Calculated properties

- Al2VBr8 [C2/c]: r2SCAN+U+rVV10 mean spins with what they induce (V) 3 μB
- Hf-Co-Cu-Ga compound HfCoCuGa [No. 216]: r2SCAN mean spins with what they induce (Co) 1.29 μB
- β-NiO₂H₂: r2SCAN+U+rVV10 mean spins with what they induce (Ni) 2 μB